r2SCAN on r2SCAN+rVV10 geometries gives a surface Zn atom (bonded to 3 O, and to N of the adsorbate; 0.1 Å above the adsorbate-free surface's top heavy atom; one of 2 alike) beside the adsorbed product of the step N2H4 → NHNH2* + H* (N2H4 dissociates at a bond to H) on pristine wurtzite ZnO(10-10) (coverage 0.75 per nm²) (remark: the product may have lower forms) a Bader charge of Zn (ground state) of 1.26 e, a Bader charge of Zn (with the core hole, counting its charge) of 1.84 e and a range of the initial-state Zn 2p3/2 shifts over the like atoms (highest less lowest) of 0.31 eV.